DFT results

Q: What does r2SCAN+DMFT on the frontier bands at 600 K, paramagnetic give for VI3 [P-1] (bands: r2scan, kelvin: 600)?
A: The single-axis long-lived local moment of the paramagnetic phase with the frontier bands treated in DMFT is 2 Bohr magnetons.